Computed values

compound	case	functional	remark	result
bare, unpassivated (100) TiN	C atom (bonded to 3 H and C) of intact adsorbed RuCpEt(CO)2, coverage 0.86 per nm²	r²SCAN on r²SCAN+rVV10 geometries	-	Q_Bader of C (ground state) 0.13 e
clean NiSi(010) slab (Miller indices referred to the Pnma cell with b shortest)	C atom (bonded to H and 2 C, and to Ni of the surface) of intact adsorbed Ru(EtCp)2, coverage 0.44 per nm²	r²SCAN on r²SCAN+rVV10 geometries	the thin slab distorts; the surface is metastable, as it has a lower form; partly dissociated, with a bond stretched by over 18%	Q_Bader of C (ground state) -0.09 e; Bader charge on C in the core-hole state, including the charge of the hole -1.27 e; Bader electrons gained by the adsorbate upon core-hole creation (overestimates the charge transfer) 0.77
ZrO2(-111) (monoclinic, hydroxylated, bridging OH at 4.5 nm⁻²)	C atom (bonded to 3 H and C) of intact adsorbed BuSH, coverage 0.75 per nm²	r²SCAN on r²SCAN+rVV10 geometries	at best metastable, as a reacted form is lower; a bond of the surface opens	Q_Bader of C (ground state) 0.01 e; Bader charge on C in the core-hole state, including the charge of the hole -1.11 e; Bader electrons gained by the adsorbate upon core-hole creation (overestimates the charge transfer) 0.08
bare a-Al2O3	C atom (in CF; bonded to F, and to O and Al of the surface) of reacted CF2 (split into CF (on Al and O) and F (on Al)), coverage 0.90 per nm²	r²SCAN on r²SCAN+rVV10 geometries	one small patch, and a learned potential made the glass; other products may be lower; less sure, as electrons probably drifted into a level that the hole pulls down	Bader charge on C in the core-hole state, including the charge of the hole 0.59 e; Bader electrons gained by the adsorbate upon core-hole creation (overestimates the charge transfer) 1.06